Calculated properties

ωB97M-V/SMD//B3LYP-D4 run on aqueous cleavage of the Al-F bond of AlF2(H2O)3-F by F⁻, 3 extra explicit H2O, [etchant] = 1 M, incoming ligand coordinates to the metal first (remark: this method missed its lab check; ωB97M-V's barriers on metals are below measured ones) finished: overall free-energy barrier ΔG‡ (25 °C, largest climb from the reactants or any earlier minimum) = 45.7 kJ mol⁻¹, log₁₀(k_TST/s⁻¹) per bond (25 °C, [etchant] = 1 M) = 4.8
harmonic transition-state theory on rev-vdW-DF2 run on loss of one N atom from adsorbed HCN to the Cu(111) surface, leaving CH* and N* (remark: this method missed its lab check on barriers) finished: 200 °C forward rate constant, log10(k/s⁻¹) = -13.0, 300 °C forward rate constant, log10(k/s⁻¹) = -8.8, 400 °C forward rate constant, log10(k/s⁻¹) = -5.9, lg(k_rev/s⁻¹) at 300 °C, site-normalised, unit coverages = 7.9, log10 of the probability of reaction per surface impingement from the gas at 300 °C = -20.9
HSE06 on r2SCAN geometries run on a-Ga2O3, O atom (bonded to 3 Ga at 1.87 to 1.89 Å), melt-quench model no. 3, without defects (remark: such values missed their lab check; a learned potential made the glass) finished: ¹⁷O quadrupolar coupling constant C_Q = 6.30 MHz
PBEsol run on polar orthorhombic (Pca21) HfO2, (101) film at 0% biaxial strain, uniform polarization reversal with oxygen crossing the cation planes, through Pbcm (remark: not checked against measurements) finished: barrier height for polarization switching = 175.6 meV per formula unit, Ps along c (ΔP/2) = 67.7 μC/cm²
r2SCAN run on Mo (Im-3m), in compression along [110], other stresses relaxed finished: relative volume change at 0.8% compressive strain = -0.3 %, relative volume change at 2% compressive strain = -0.7 %, relative volume change at 4% compressive strain = -1.3 %, relative volume change at 6% compressive strain = -1.9 %, relative volume change at 8% compressive strain = -2.3 %, relative volume change at 10% compressive strain = -2.4 %
rev-vdW-DF2 run on reaction Ru(cod)* + O* → Ru* + cyclo[CH(O)CH2CH2CHCHCH2CH2CH]* on Ru(0001), cod: 1,5-cyclooctadiene (remark: the saddle is only one stage's, and another may be higher; the barrier may be too low, as DFT didn't follow the whole path; DFT didn't follow the whole path) finished: dTS(Ru-C), breaking bond = 3.21 angstrom, C-O bond length in the transition state (forming bond) = 1.43 angstrom, magnitude of the imaginary vibrational wavenumber at the saddle point, slab kept rigid = 72 cm^-1, Bader charge on the adsorbate in the transition state (net) = -0.49 e, ΔE_ZPE‡ for the forward reaction = 0.02 eV
optB88-vdW//rev-vdW-DF2 run on reaction Mo((CH3)3CN)2(N(CH3)2)2(g) + 4 SiH3Cl(g) → MoSi2(s) + 2 CH3C(CH2)CH3(g) + 2 CH3NCH2(g) + 2 SiCl2(g) + 8 H2(g) + N2(g) (remark: this method missed its lab check, putting depositions too far uphill) finished: E_elec(products) − E_elec(reactants) = 5.32 eV, reaction free energy at 200 °C with each gas at 1 bar = -2.07 eV, reaction free energy at 300 °C with each gas at 1 bar = -3.39 eV, reaction free energy at 400 °C with each gas at 1 bar = -4.72 eV
optB88-vdW//rev-vdW-DF2 run on splitting of surface-bound C6H6 into surface-bound cyclo[CCHCHCHCHCH] and one H adatom on the (110) face of tungsten (remark: not checked against measurements) finished: reaction energy for separately adsorbed reactants and products = -0.04 eV
r2SCAN+rVV10 run on β-ZrF4(100) carrying one extra ZrF4 formula unit, reaction Zr(Me2amd)2* + F* + H(Me2amd)(g) → Zr(Me2amd)3* + HF(g) (Me2amd = N,N'-dimethylacetamidinate) at the added Zr atom (originally bonded to 6 F), cell area 1.54 nm² (remark: not checked against measurements; a state may be metastable) finished: ligand uptake energy (negative = exothermic) = 1.04 eV
transition-state theory with Eckart tunneling on ωB97M-V//ωB97X-D3(BJ) run on gas-phase ligand exchange GeCl4 + Al(N(CH3)2)3 → GeCl3N(CH3)2 + Al(N(CH3)2)2Cl (remark: not checked against measurements; overstated, as the saddle lies below the reactants) finished: log10(k∞/cm³ molecule⁻¹ s⁻¹) at 100 °C = -14.5, log10(k∞/cm³ molecule⁻¹ s⁻¹) at 200 °C = -14.7, log10(k∞/cm³ molecule⁻¹ s⁻¹) at 300 °C = -14.7, log10(k∞/cm³ molecule⁻¹ s⁻¹) at 400 °C = -14.8
PBE0-D3(BJ)//ωB97X-D3(BJ) run on gas-phase ion-pair formation e⁻ + InEtCl2 → InEtCl⁺ + Cl⁻ + e⁻ (remark: not checked against measurements) finished: thermochemical threshold at 0 K = 7.14 eV
r2SCAN run on wurtzite GaN (P63mc), Cu on Ga's site (remark: the spin is unsure) finished: N_unpaired (q = +1) = 3, N_unpaired (q = 0) = 2, N_unpaired (q = -1) = 1, N_unpaired (q = -2) = 0.0, Cu site-projected magnetic moment inside the PAW augmentation sphere, defect charge +1 = 0.84 μB, Cu site-projected magnetic moment inside the PAW augmentation sphere, defect charge 0 = 0.75 μB
r2SCAN+rVV10//rev-vdW-DF2 run on RhH(PF3)2* ⟶ Rh(PF3)2* + H* at the Si-terminated (011) facet of RhSi (MnP structure type, lattice constants b < a < c) (remark: the same calculation in rev-vdW-DF2 missed its lab check) finished: forward activation barrier from the adsorbed reactant = 0.47 eV
r2SCAN + dilute-defect thermodynamics run on LuSi (Cmcm), Si-rich by 0.2 at.% (remark: this method missed its lab check on diffusion in compounds; a lower path may exist) finished: Q_eff for Si vacancy-mediated diffusion, ∥ b, 300 °C (E_f + Em) = 7.86 eV, effective activation energy for diffusion along b via the Lu antisite-vacancy pair at 300 °C (formation + migration) = 13.60 eV, effective activation energy for diffusion along b via the Si antisite-vacancy pair at 300 °C (formation + migration) = 2.44 eV, effective diffusion activation energy parallel to b at 300 °C, divacancy mechanism, including formation and migration terms = 5.48 eV
B3LYP-D4/C-PCM run on intermediate in the aqueous cleavage of the Si-Si bond of Si(OH)F2-SiH3 (a cluster model of silicon) by water, 3 further explicit waters, in pure water, associative path; at this point: adduct finished: Si–Si(leaving group) distance = 2.348 angstrom
r2SCAN+rVV10//rev-vdW-DF2 run on CHCHCH(ads) on NiAl(110) with Al/Ni termination (remark: the same calculation in rev-vdW-DF2 missed its lab check) finished: formation energy ΔEf with respect to gaseous CH4 and H2 = 3.94 eV
HSE06 (relaxed in HSE06) run on one N atom replacing one O atom in a-In2O3, at the oxygen site whose three bonds to indium measured 2.04, 2.05 and 2.10 Å before defect formation (remark: a learned potential made the glass; not checked against measurements, and a related check on crystals missed; one site in one model; may include the glass's own relaxation) finished: U_eff = -0.58 eV
rev-vdW-DF2//r2SCAN+rVV10 run on amorphous SiO2 with 4.1 OH per nm², reaction O-H* + MoF6 → O-MoF5* + HF at a full inhibitor layer of butylphosphonic acid (bound by BuPO3H2 + OH* → PC4H10O3* + H2O; 3.4 per nm²), less one molecule per cell,, 1.45 nm² cell (remark: not checked against measurements; one patch of a glass that a learned potential made; the separated products may be too high; the slab has a lower form) finished: energy of the separated products relative to the separated reactants = 0.21 eV
PBE0-D3(BJ)//ωB97X-D3(BJ) run on gas-phase dissociative electron attachment e⁻ + SiI(OMe) → SiI⁻ + OCH3 (remark: not checked against measurements) finished: thermochemical threshold at 0 K = 2.86 eV
PBEsol run on OsSi (Pm-3m), randomly placed Si atoms on Os sites, 6.1 per 100 lattice sites, or 12% of the Os sites (remark: many defects may have changed form on relaxing) finished: density ρ = 12.7 g cm⁻³, relative volume difference from the pristine crystal with the same number of sites (uncertain by 0.5 percentage points or more) = 2.3 %
PBEsol ΔSCF on HSE06 geometries run on interface model of monoclinic HfO2(001) on a-SiO2, O atom (bonded to 1 H at 0.97 Å and 2 Si at 1.74 to 1.75 Å; bonded to the added H; 6.3 Å into the amorphous SiO2 from the interface) at interstitial H (charge +1; 6.7 Å into the amorphous SiO2 from the interface) in a stack (remark: atoms' shifts narrowly missed their lab check; one small model of the interface; includes this model's interface dipole) finished: ΔBE of O 1s (reference: mean line inside monoclinic HfO2, defect absent) = 5.63 eV, O 1s binding-energy shift excluding final-state screening, referenced to the average inside monoclinic HfO2 without the defect = 3.65 eV, O 1s core-level shift due to final-state effects, taking as reference the mean line inside the defect-free monoclinic HfO2 layer = 1.98 eV
r2SCAN run on cubic BN, pair made of carbon at the nitrogen position and sulfur at the nitrogen position (C_N–S_N), charge +1, Cs symmetry, atom: the defect's C, with 4 B as neighbours finished: largest wavenumber from the one-atom partial Hessian (rest of the lattice frozen) = 975 cm^-1, ν̃_E (intermediate-stiffness axis, all other atoms fixed) = 927 cm^-1, lowest principal Einstein frequency of the atom with the rest of the lattice held fixed = 736 cm^-1, highest single-atom vibrational wavenumber in a 96-site cell with one k-point and all other atoms frozen = 988 cm^-1
r2SCAN+rVV10//rev-vdW-DF2 run on SiH2Cl adsorbed on the Ni/Si-terminated (111) surface of NiSi at an acetylacetonate precoverage of 1.9 nm⁻², 1.54 nm² cell, acac: acetylacetonate (remark: the same calculation in rev-vdW-DF2 missed its lab check on clean surfaces; the clean surface's cell may differ in width) finished: coverage-induced change in adsorption energy from the clean surface (positive if weaker) = 0.13 eV
ωB97X-D3(BJ) run on the transition state of the gas-phase protolysis Zn(C2H5)2 + (CH3)2NNH2 → Zn(CH3N(CH3)NH)(C2H5) + C2H6, singlet path finished: Zn-C distance (breaking bond) = 2.24 angstrom, Mayer bond order of the breaking Zn–C bond = 0.47, H-N distance (breaking bond) = 1.31 angstrom, Mayer bond order of the breaking H–N bond = 0.38, incipient Zn–N bond distance = 2.03 angstrom, Mayer bond order of the developing zinc–nitrogen bond = 0.53
rev-vdW-DF2 run on ScZn12 (I4/mmm) finished: shortest scandium-zinc distance = 3.068 angstrom, minimum Zn-Zn distance = 2.556 angstrom
optB88-vdW//rev-vdW-DF2 run on CH3CHCH adspecies on the Si termination of NiSi2(111) (remark: the same calculation in rev-vdW-DF2 missed its lab check) finished: formation energy ΔEf with respect to gaseous CH4 and H2 = 2.26 eV
HSE06 on r2SCAN geometries run on amorphous In-Ga-Zn-O (In:Ga:Zn = 1:1:2), Zn atom (bonded to 4 O; 3.60 Å from the defect) at an O vacancy holding two H (charge +2; as one H on metal and a hydroxyl; the missing O was bonded to 2 In and 2 Zn; nearest metals In at 2.0 Å, Zn at 2.5 Å, In at 2.8 Å, Zn at 3.1 Å and Zn at 3.5 Å) (remark: such values missed their lab check; a learned potential made the glass) finished: C_Q(⁶⁷Zn) = 20.2 MHz
r2SCAN + Landauer transport run on Σ9 (552)/(-1-12)[1-10] asymmetric tilt grain boundary in CsCl-type RuAl (remark: this method missed its lab check on pure metals' clean boundaries) finished: areal resistance = 1.44 fΩ m², mean electron reflectivity seen from the (552) grain = 66.5 %, mean electron reflectivity seen from the (-1-12) grain = 66.3 %, Landauer–Büttiker conductance per unit area = 0.4611 ×10¹⁵ S/m²
scalar-relativistic r2SCAN run on an isolated pair of neutral Cr and Hf atoms, lowest electronic state found, relative to the separate atoms (remark: not checked against measurements; lacks spin-orbit coupling, which matters here) finished: interatomic potential at 1 Å = 119.4 eV, interatomic potential at 1.1 Å = 70.62 eV, interatomic potential at 1.2 Å = 41.58 eV, interatomic potential at 1.3 Å = 24.04 eV, interatomic potential at 1.4 Å = 13.60 eV, interatomic potential at 1.5 Å = 7.037 eV
LAK run on AlB2-type BaGa2, r2SCAN-optimized geometry finished: a-axis ρ₀λ figure of merit in the constant-mean-free-path approximation = 20.5 ×10⁻¹⁶ Ω m², ρλ along the c axis at constant λ = 64.7 ×10⁻¹⁶ Ω m², ratio λ/⟨σ⟩ of mean free path to direction-averaged conductivity (constant λ) = 26.5 ×10⁻¹⁶ Ω m²
HSE06 (relaxed in HSE06) run on N on O's site in amorphous In-Ga-Zn oxide (In:Ga:Zn = 2:3:1), at an O site originally bonded to Ga at 1.86 Å, Zn at 2.05 Å, In at 2.10 Å, In at 2.30 Å (remark: a learned potential made the glass; not checked against measurements, and a related check on crystals missed; one site in one model) finished: U_eff = -1.08 eV
r2SCAN+rVV10 with HSE06 band edges run on α-SnO (P4/nmm), interstitial Pt, with the pure elements as reservoirs (remark: an unsure finite-size correction; a lower state may be missing; not checked against measurements) finished: formation energy for EF in the middle of the band gap = 1.59 eV, favoured charge state with the Fermi energy at the middle of the band gap = 0.00 e